Calculations on Sn-for-Al substitution at the coincidence-site-lattice interface of θ-CuAl2(001) (Al-terminated) and TiN(001) (A = 0.72 nm² per solute, coincidence lattice of 1:4 surface meshes, azimuthal rotation 0°, TiN strained by 0.3% and 0.3%) with DFT (r2SCAN) (remark: not checked against measurements; an idealized interface, with no sites tried inside the TiN) yield a free-surface segregation energy from a substitutional site in bulk CuAl2 (negative if bound) (solute on the CuAl2 fracture surface) of -0.84 eV.